DFT results

Au₂EuSi₂ (I4/mmm), (101)-oriented surface, terminated by Eu over Au by r²SCAN → work function 2.1 eV